Crystal & Symmetry & Method & Volume [A^3/atom] \\
\hline
CrMo$_2$O$_6$V & R3 & r2SCAN+U+rVV10 & 11 \\